DFT results

compound  space group  system  functional  remark  result
orthorhombic KLi₂BO₃  Pnma  p-type carriers  HSE06 with spin–orbit coupling  The holes are so heavy that they may hop rather than move in bands, which the calculation assumes  S (900 K, doping 1e+18 cm⁻³) 835 uV/K; S (900 K, doping 1e+19 cm⁻³) 636 uV/K; S (900 K, doping 1e+20 cm⁻³) 438 uV/K; S (900 K, doping 1e+21 cm⁻³) 236 uV/K
In2Te2S  C2/m  electrons  r2SCAN with spin–orbit coupling  -  S (900 K, doping 1e+18 cm⁻³) -632 uV/K; S (900 K, doping 1e+19 cm⁻³) -435 uV/K; S (900 K, doping 1e+20 cm⁻³) -247 uV/K; S (900 K, doping 1e+21 cm⁻³) -101 uV/K
orthorhombic HgBeTe₂  Pna2₁  -  r2SCAN+rVV10  -  rms displacement u_rms of Hg along [100] at T = 298 K 0.154 angstrom; square root of the b-axis mean-square displacement of Hg at 298 K 0.149 angstrom; square root of the c-axis mean-square displacement (MSD) of Hg at 298 K 0.143 angstrom; rms displacement u_rms of Be along [100] at T = 298 K 0.117 angstrom; square root of the b-axis mean-square displacement of Be at 298 K 0.117 angstrom; square root of the c-axis mean-square displacement (MSD) of Be at 298 K 0.115 angstrom
orthorhombic SrCaMgSbAs  Cmc2₁  -  r2SCAN and r2SCAN+rVV10  signs depend on the cell's orientation  ionic contribution to the electro-optic coefficient r33 0.99 pm/V; ionic contribution to the electro-optic coefficient r51 0.41 pm/V; ionic contribution to the electro-optic coefficient r23 -0.83 pm/V; ionic contribution to the electro-optic coefficient r13 -0.32 pm/V; ionic contribution to the electro-optic coefficient r42 -0.34 pm/V
Ag2ZnSiSe4  I-4  holes  r2SCAN with spin–orbit coupling  -  largest ratio of power factor to scattering time at 300 K 29 ×10¹⁰ W/(m K² s); largest ratio of power factor to scattering time at 600 K 49 ×10¹⁰ W/(m K² s); largest ratio of power factor to scattering time at 900 K 56 ×10¹⁰ W/(m K² s)
Na3As-type trilithium phosphide  -  -  r²SCAN  -  constant-volume specific heat capacity at 298 K 1.59 J g⁻¹ K⁻¹
orthorhombic Sr₂ScGaS₅  Cmc2₁  -  r²SCAN  -  stiffness matrix element C44 25.9 GPa; stiffness matrix element C55 40.7 GPa; stiffness matrix element C66 34.7 GPa
orthorhombic K₂AuP  Cmcm  -  r2SCAN+rVV10  -  phonon cut-off frequency ν_max 328 cm^-1; ⟨ω_ph⟩ 131 cm^-1; T_D derived from the average phonon frequency 251 K; widest gap in the phonon density of states 29 cm^-1; zero-point energy 24.3 meV/atom; constant-volume specific heat capacity at 298 K 0.312 J g⁻¹ K⁻¹
monoclinic FePS  P2₁/c  n-type carriers  r2SCAN with spin–orbit coupling  The undoped crystal's own electrons and holes change the coefficient by 10 μV/K or more up to 10¹⁸ per cm³ at 600 K and up to 10²⁰ at 900 K, and the second set's often at heavier doping and lower temperature too. Those values hang on the gap, and on giving electrons and holes the same relaxation time. r2SCAN usually makes a gap too narrow  S (600 K, doping 1e+18 cm⁻³) -343 uV/K; S (600 K, doping 1e+19 cm⁻³) -482 uV/K; S (600 K, doping 1e+20 cm⁻³) -296 uV/K; S (600 K, doping 1e+21 cm⁻³) -130 uV/K
tetragonal Cd₂OSe  I4̄2d  n-type carriers  HSE06 with spin–orbit coupling  -  S (300 K, doping 1e+18 cm⁻³) -215 uV/K; S (300 K, doping 1e+19 cm⁻³) -73 uV/K
orthorhombic LiBiO₂  Ibam  -  r2SCAN+rVV10  -  energy above hull (E_hull) 0.0 meV/atom; atomization energy per atom 4.10 eV atom⁻¹; density 7.35 g/cm^3; SOC-corrected formation energy -1.544 eV atom⁻¹
monoclinic Ba₂Mg₂P₃  C2/m  -  r2SCAN+rVV10  without LO-TO splitting  highest Γ-point phonon frequency 397 cm^-1
tetragonal CdIn₂SnAs₄  I4̄2m  -  HSE06 with spin–orbit coupling  -  thermopower of the undoped material at 300 K assuming DOS-proportional scattering -471 uV/K; thermopower of the undoped material at 600 K assuming DOS-proportional scattering -212 uV/K; thermopower of the undoped material at 900 K assuming DOS-proportional scattering -136 uV/K
monoclinic zirconium(IV) fluoride (ZrF₄)  P2₁/c  -  r²SCAN  -  max. polar LO freq. 665 cm^-1
melilite-type Y₂Be₂GeO₇  -  n-type carriers  r2SCAN with spin–orbit coupling  -  largest ratio of power factor to scattering time at 300 K 3.0 ×10¹⁰ W/(m K² s); largest ratio of power factor to scattering time at 600 K 7.8 ×10¹⁰ W/(m K² s); largest ratio of power factor to scattering time at 900 K 13 ×10¹⁰ W/(m K² s)
elpasolite Cs₂NaErF₆  -  -  r²SCAN  -  mean on-site force constant Φ_ii of Cs 41 N/m; mean on-site force constant Φ_ii of Na 50 N/m; mean on-site force constant Φ_ii of Er 310 N/m; mean on-site force constant Φ_ii of F 78 N/m